Simulation summary

When a substitutional cobalt impurity at the aluminum site in alpha-Al2O3 (charge +1, spin 1/2, about C3 symmetry, nucleus: O with 4 Al at 1.84 to 1.98 Å, 3.52 Å from the atom with the most spin, mean of 3 alike) is calculated with PBEsol on HSE06 geometries, the ¹⁷O isotropic hyperfine coupling constant is -0.84 MHz, the A_dip(¹⁷O) (A∥ = A_iso + 2A_dip) is -1.23 MHz, the ¹⁷O quadrupole coupling constant is 2.21 MHz and the atomic spin population (Voronoi partitioning) is 0.007 electrons.
When a pair made of a substitutional indium impurity at the hafnium site and a substitutional lutetium impurity at the hafnium site in monoclinic HfO2 (P21/c) (charge -1, spin 1/2, about C1 symmetry, nucleus: O with 1 Hf at 2.10 Å, 1 Lu at 2.23 Å and 1 In at 2.28 Å, with the most spin) is calculated with PBEsol on HSE06 geometries (remark: this charge is never the stable one), the ¹⁷O isotropic hyperfine coupling constant is -18.6 MHz, the A_dip(¹⁷O) (A∥ = A_iso + 2A_dip) is -77.7 MHz, the ¹⁷O quadrupole coupling constant is -8.63 MHz and the atomic spin population (Voronoi partitioning) is 0.535 electrons.